DFT results

r2SCAN run on tetragonal Rb₂CdCl₂Br₂(100) (I4/mmm, no. 139), film 10.4 angstroms in thickness finished: electron affinity (EA) = 2.90 eV